Calculated properties

1. TiPo [P6₃/mmc]: r²SCAN mean density of states in a window of roughly ±0.2 eV centred on E_F 0.781 states/eV per atom, mean Fermi velocity ⟨v_F⟩ 2.029 10⁵ m/s
2. In₃Ga₃SeTe₅ [Cm], Ga_In⁰ (site 1 of 3), 36-site supercell: HSE06+D3(BJ) theoretical maximum bandgap in the neighbourhood of the Fermi energy 1.415 eV, theoretical gap between the highest occupied and lowest unoccupied levels 1.415 eV
3. (010)-oriented In₅P₂Sb₃ surface [Immm], film 11.5 angstroms in thickness: r²SCAN mean density of states in a window of roughly ±0.2 eV centred on E_F 0.331 states/eV per atom
4. Zr₂Ge [P6̄2m]: r²SCAN mean density of states in a window of roughly ±0.2 eV centred on E_F 0.557 states/eV per atom
5. (0001)-oriented Ca₄Au₂Ge surface [R3̄m], film 16.5 angstroms in thickness: r²SCAN work function 2.58 eV
6. L21 Co₂MnGa, In_Mn, sublattice concentration 1/8: MACE-MPA-0 (machine-learned potential) substitution energy E_sub 1.25 eV
7. (001)-oriented CsGaBr₄ surface [Pnma], film 10.0 angstroms in thickness: HSE06 theoretical minimum direct band gap 4.895 eV
8. Sc₃Pd₂Cu [P3̄m1]: GGA-PBEsol volume 17.2 Å^3/atom
9. (110)-oriented Co₂AgAl₃ surface [P4/mmm], film 4.0 angstroms in thickness: PBEsol+SOC mean density of states in a window of roughly ±0.2 eV centred on E_F 0.824 states/eV per atom, largest local spin magnetic moment μ_spin 0.632 μB, maximum absolute local orbital moment 0.064 μB
10. TiMo₃Se₈ [Pmm2], Ti_Mo⁰ (site 3 of 3), 48-site supercell: LDA mean density of states in a window of roughly ±0.4 eV centred on E_F 0.510 states/eV per atom
11. (110)-oriented InAu₂Sb surface [P4/mmm], film 11.2 angstroms in thickness: PBEsol+D3(BJ) (remark: doubtful) work function 4.52 eV
12. Fe2MnSnN [P4/mmm], Ga substituting for Sn, 12.5% Ga: LDA+SOC (remark: doubtful) mean density of states in a window of roughly ±0.4 eV centred on E_F 1.189 states/eV per atom